harmonic transition-state theory on rev-vdW-DF2 run on IrO(CH₂CHCH₂)(ads) → IrO(ads) + CH₂CHCH₂(ads) on Ir(111) (remark: this method missed its lab check on barriers) finished: log10(k_1/s⁻¹), forward step, T = 200 °C = 8.5, log10(k_1/s⁻¹), forward step, T = 300 °C = 9.2, log10(k_1/s⁻¹), forward step, T = 400 °C = 9.8, log10 of the site-normalized backward rate constant in s⁻¹ at unit coverages, 300 °C = 3.4
harmonic transition-state theory on r²SCAN+rVV10//rev-vdW-DF2 run on reaction AlH(acac)* → Al(acac)* + H* on Al-terminated θ-CuAl2(001), acac: acetylacetonate (remark: the same calculation in rev-vdW-DF2 missed its lab check on barriers; the surface itself rearranges) finished: log10(k_1/s⁻¹), forward step, T = 200 °C = 2.8, log10(k_1/s⁻¹), forward step, T = 300 °C = 4.7, log10(k_1/s⁻¹), forward step, T = 400 °C = 6.0, log10 of the site-normalized backward rate constant in s⁻¹ at unit coverages, 300 °C = 11.1
harmonic transition-state theory on rev-vdW-DF2 run on CHCC(ads) → CCC(ads) + H(ads) on Al-terminated Al₃Ta(110) (remark: this method missed its lab check on barriers) finished: log10(k_1/s⁻¹), forward step, T = 200 °C = -3.9, log10(k_1/s⁻¹), forward step, T = 300 °C = -0.8, log10(k_1/s⁻¹), forward step, T = 400 °C = 1.3, log10 of the site-normalized backward rate constant in s⁻¹ at unit coverages, 300 °C = 2.1
harmonic transition-state theory on optB88-vdW//rev-vdW-DF2 run on fragmentation of adsorbed SiCl₂OH into SiCl₂ and OH adspecies on Si-terminated Mo₃Si(110) (remark: the same calculation in rev-vdW-DF2 missed its lab check on barriers) finished: log10(k_1/s⁻¹), forward step, T = 200 °C = 5.5, log10(k_1/s⁻¹), forward step, T = 300 °C = 6.8, log10(k_1/s⁻¹), forward step, T = 400 °C = 7.6, log10 of the site-normalized backward rate constant in s⁻¹ at unit coverages, 300 °C = 9.7
harmonic transition-state theory on RPBE//rev-vdW-DF2 run on the reaction RhCl(PF3)* → RhCl* + PF3* on Rh(211) finished: log10(k_1/s⁻¹), forward step, T = 200 °C = 7.4, log10(k_1/s⁻¹), forward step, T = 300 °C = 8.2, log10(k_1/s⁻¹), forward step, T = 400 °C = 8.8, log10 of the site-normalized backward rate constant in s⁻¹ at unit coverages, 300 °C = 5.9
harmonic transition-state theory on rev-vdW-DF2 run on the reaction Ti(CH3)* → Ti* + CH3* on Si-terminated C49-TiSi2(021) (axes a < c < b) (remark: this method missed its lab check on barriers) finished: log10(k_1/s⁻¹), forward step, T = 200 °C = 1.2, log10(k_1/s⁻¹), forward step, T = 300 °C = 3.2, log10(k_1/s⁻¹), forward step, T = 400 °C = 4.6, log10 of the site-normalized backward rate constant in s⁻¹ at unit coverages, 300 °C = 0.7
harmonic transition-state theory on rev-vdW-DF2 run on reaction Al(C2H5)3* + Ti(N(CH3)2)2Cl2* → Al(C2H5)3Cl* + Ti(N(CH3)2)2Cl* on Al-terminated γ-TiAl(110) (remark: this method missed its lab check on barriers; close to its periodic image, so may depend on the cell's size; further bonds break past the saddle) finished: 200 °C forward rate constant per site at unit coverages, log10(k/s⁻¹) = 3.4, 300 °C forward rate constant per site at unit coverages, log10(k/s⁻¹) = 5.0, 400 °C forward rate constant per site at unit coverages, log10(k/s⁻¹) = 6.2, log10 of the site-normalized backward rate constant in s⁻¹ at unit coverages, 300 °C = 4.6
harmonic transition-state theory on rev-vdW-DF2 run on the reaction CpH* → (Cp)* + H* on Si-terminated TaSi2(10-12) (remark: this method missed its lab check on barriers; a much lower path may exist) finished: log10(k_1/s⁻¹), forward step, T = 200 °C = 3.5, log10(k_1/s⁻¹), forward step, T = 300 °C = 5.3, log10(k_1/s⁻¹), forward step, T = 400 °C = 6.6, log10 of the site-normalized backward rate constant in s⁻¹ at unit coverages, 300 °C = 4.4, log10 of the reactive uptake coefficient per gas-surface collision at T = 300 °C = -2.2
harmonic transition-state theory on RPBE//rev-vdW-DF2 run on BF₃* → BF₂* + F* on Mo(110) finished: log10(k_1/s⁻¹), forward step, T = 200 °C = 8.9, log10(k_1/s⁻¹), forward step, T = 300 °C = 9.7, log10(k_1/s⁻¹), forward step, T = 400 °C = 10.2, log10 of the site-normalized backward rate constant in s⁻¹ at unit coverages, 300 °C = 8.9, log10 of the reactive uptake coefficient per gas-surface collision at T = 300 °C = -7.3
harmonic transition-state theory on rev-vdW-DF2 run on reaction Pt(MeCp)(CH3)3* + H* → Pt(MeCp)(CH3)2* + CH4* on Si-terminated PtSi(011) (axes b < a < c) (remark: this method missed its lab check on barriers) finished: 200 °C forward rate constant per site at unit coverages, log10(k/s⁻¹) = 2.3, 300 °C forward rate constant per site at unit coverages, log10(k/s⁻¹) = 4.2, 400 °C forward rate constant per site at unit coverages, log10(k/s⁻¹) = 5.6, log10 of the site-normalized backward rate constant in s⁻¹ at unit coverages, 300 °C = -12.6
harmonic transition-state theory on RPBE//rev-vdW-DF2 run on CH₃C(O)CHC(O)CH₂O* → CH₃C(O)CHC(O)CHO* + H* on Cu(111) finished: log10(k_1/s⁻¹), forward step, T = 200 °C = 5.4, log10(k_1/s⁻¹), forward step, T = 300 °C = 6.8, log10(k_1/s⁻¹), forward step, T = 400 °C = 7.8, log10 of the site-normalized backward rate constant in s⁻¹ at unit coverages, 300 °C = 10.3
harmonic transition-state theory on rev-vdW-DF2 run on COOH* → CO₂* + H* on the Mo/N-terminated β-Mo₂N(001) surface (remark: this method missed its lab check on barriers) finished: log10(k_1/s⁻¹), forward step, T = 200 °C = 5.0, log10(k_1/s⁻¹), forward step, T = 300 °C = 6.3, log10(k_1/s⁻¹), forward step, T = 400 °C = 7.3, log10 of the site-normalized backward rate constant in s⁻¹ at unit coverages, 300 °C = -1.9
harmonic transition-state theory on RPBE//rev-vdW-DF2 run on reaction H2* → 2 H* on Ni/Si-terminated NiSi(111) precovered with 5.2 H per nm², slab cell with a surface area of 1.16 nm² (remark: the layer rearranges into a higher form than its reference, and a lower one may exist; the search may have missed a lower arrangement of the layer; the reactant is unbound in this method, so this means little) finished: log10(k_1/s⁻¹), forward step, T = 200 °C = 7.6, log10(k_1/s⁻¹), forward step, T = 300 °C = 8.6, log10(k_1/s⁻¹), forward step, T = 400 °C = 9.3
harmonic transition-state theory on optB88-vdW//rev-vdW-DF2 run on elementary step Al(iPr-MeAMD)(CH₃)₂* → Al(CH₃)₂* + iPr-MeAMD* over CoAl(110) with mixed Al/Co termination, iPr-amd: N,N'-diisopropylacetamidinate (remark: the same calculation in rev-vdW-DF2 missed its lab check on barriers) finished: log10(k_1/s⁻¹), forward step, T = 200 °C = 12.3, log10(k_1/s⁻¹), forward step, T = 300 °C = 12.5, log10(k_1/s⁻¹), forward step, T = 400 °C = 12.7, log10 of the site-normalized backward rate constant in s⁻¹ at unit coverages, 300 °C = 9.8, log10 of the reactive uptake coefficient per gas-surface collision at T = 300 °C = 0.0
harmonic transition-state theory on rev-vdW-DF2 run on CH₃N(CH₂)CH₃* → CH₃N(CH)CH₃* + H* on Co(0001) (remark: this method missed its lab check on barriers) finished: log10(k_1/s⁻¹), forward step, T = 200 °C = 8.7, log10(k_1/s⁻¹), forward step, T = 300 °C = 9.5, log10(k_1/s⁻¹), forward step, T = 400 °C = 10.1, log10 of the site-normalized backward rate constant in s⁻¹ at unit coverages, 300 °C = 8.0
harmonic transition-state theory on optB88-vdW//rev-vdW-DF2 run on reaction Ti(N(CH3)2)3(Cp)* → Ti(N(CH3)2)3* + (Cp)* on Si-terminated TiSi(210) (axes b < c < a) (remark: the same calculation in rev-vdW-DF2 missed its lab check on barriers) finished: log10(k_1/s⁻¹), forward step, T = 200 °C = 5.4, log10(k_1/s⁻¹), forward step, T = 300 °C = 6.6, log10(k_1/s⁻¹), forward step, T = 400 °C = 7.5, log10 of the site-normalized backward rate constant in s⁻¹ at unit coverages, 300 °C = -5.4, log10 of the reactive uptake coefficient per gas-surface collision at T = 300 °C = -1.5
harmonic transition-state theory on rev-vdW-DF2 run on the reaction TaNF* → TaF* + N* on N-terminated ε-TaN(10-11) (remark: this method missed its lab check on barriers; the saddle has no imaginary mode on a rigid slab) finished: log10(k_1/s⁻¹), forward step, T = 200 °C = -1.5, log10(k_1/s⁻¹), forward step, T = 300 °C = 1.0, log10(k_1/s⁻¹), forward step, T = 400 °C = 2.8, log10 of the site-normalized backward rate constant in s⁻¹ at unit coverages, 300 °C = 8.9
harmonic transition-state theory on optB88-vdW//rev-vdW-DF2 run on the reaction SiF4* → SiF3* + F* on W(110) (remark: the same calculation in rev-vdW-DF2 missed its lab check on barriers; DFT didn't follow the whole path) finished: log10(k_1/s⁻¹), forward step, T = 200 °C = 9.4, log10(k_1/s⁻¹), forward step, T = 300 °C = 9.8, log10(k_1/s⁻¹), forward step, T = 400 °C = 10.1, log10 of the site-normalized backward rate constant in s⁻¹ at unit coverages, 300 °C = 3.5, log10 of the reactive uptake coefficient per gas-surface collision at T = 300 °C = -2.7
harmonic transition-state theory on rev-vdW-DF2 run on the reaction Al(CH3)Cl* → AlCl* + CH3* on Al/Sc-terminated Al3Sc(111) (remark: this method missed its lab check on barriers) finished: log10(k_1/s⁻¹), forward step, T = 200 °C = 0.3, log10(k_1/s⁻¹), forward step, T = 300 °C = 2.3, log10(k_1/s⁻¹), forward step, T = 400 °C = 3.8, log10 of the site-normalized backward rate constant in s⁻¹ at unit coverages, 300 °C = 6.1
harmonic transition-state theory on r²SCAN+rVV10//rev-vdW-DF2 run on reaction Ti(CH3CH(CH2)CH3)CpCl2* → TiCpCl2* + CH3CH(CH2)CH3* on Al-terminated Al3Ti(110) (remark: the same calculation in rev-vdW-DF2 missed its lab check on barriers; may include the slab's own magnetism; the saddle is mainly another motion than the bond's breaking) finished: log10(k_1/s⁻¹), forward step, T = 200 °C = 6.6, log10(k_1/s⁻¹), forward step, T = 300 °C = 7.8, log10(k_1/s⁻¹), forward step, T = 400 °C = 8.6, log10 of the site-normalized backward rate constant in s⁻¹ at unit coverages, 300 °C = -1.3
harmonic transition-state theory on RPBE//rev-vdW-DF2 run on CHCHCHCHCHO* → CCHCHCHCHO* + H* on Ni(111) finished: log10(k_1/s⁻¹), forward step, T = 200 °C = 8.0, log10(k_1/s⁻¹), forward step, T = 300 °C = 9.0, log10(k_1/s⁻¹), forward step, T = 400 °C = 9.7, log10 of the site-normalized backward rate constant in s⁻¹ at unit coverages, 300 °C = 8.7
harmonic transition-state theory on rev-vdW-DF2 run on reaction Ru(Cp)* + O* → Ru* + cyclo[CH(O)CHCHCHCH]* on Ru(10-15) (remark: this method missed its lab check on barriers; the saddle is only one stage's, and another may be higher; the barrier may be far too high, as the path may not begin at the reactant's lowest pose; DFT didn't follow the whole path) finished: 200 °C forward rate constant per site at unit coverages, log10(k/s⁻¹) = -12.3, 300 °C forward rate constant per site at unit coverages, log10(k/s⁻¹) = -7.9, 400 °C forward rate constant per site at unit coverages, log10(k/s⁻¹) = -4.8, log10 of the site-normalized backward rate constant in s⁻¹ at unit coverages, 300 °C = 8.2
harmonic transition-state theory on r²SCAN+rVV10//rev-vdW-DF2 run on surface reaction AlH₃Cl* + NiCl* ⟶ AlH₂Cl* + NiHCl* on the Al/Ni-terminated NiAl(110) slab (remark: the same calculation in rev-vdW-DF2 missed its lab check on barriers) finished: 200 °C forward rate constant per site at unit coverages, log10(k/s⁻¹) = 9.8, 300 °C forward rate constant per site at unit coverages, log10(k/s⁻¹) = 10.4, 400 °C forward rate constant per site at unit coverages, log10(k/s⁻¹) = 10.9, log10 of the site-normalized backward rate constant in s⁻¹ at unit coverages, 300 °C = 8.4
harmonic transition-state theory on rev-vdW-DF2 run on the reaction NH2* + O* → NH* + OH* on Al/Rh-terminated RhAl(110) (remark: this method missed its lab check on barriers) finished: 200 °C forward rate constant per site at unit coverages, log10(k/s⁻¹) = 2.1, 300 °C forward rate constant per site at unit coverages, log10(k/s⁻¹) = 3.9, 400 °C forward rate constant per site at unit coverages, log10(k/s⁻¹) = 5.3, log10 of the site-normalized backward rate constant in s⁻¹ at unit coverages, 300 °C = 4.4